| Formula | System | Theory | Remark | Initial-state contribution to the In 1s binding energy shift from the average over In atoms in the defect-free film [eV] | Initial-state ΔBE(In 1s) vs. the same atom without the defect [eV] |
|---|---|---|---|---|---|
| amorphous InGaZnO₄ quenched at 3 K/ps | In atom (bonded to 6 O; 3.98 Å from the defect) at interstitial H (charge +1; as a hydroxyl; nearest metals Zn at 2.3 Å, In at 2.7 Å, In at 2.7 Å, In at 2.8 Å and Zn at 3.0 Å) | r2SCAN meta-GGA | not checked against measurements; a learned potential made the glass; without the cell's charged background, about 0.2 eV higher per unit of positive charge; with the core hole its sign may differ | -0.06 | 0.07 |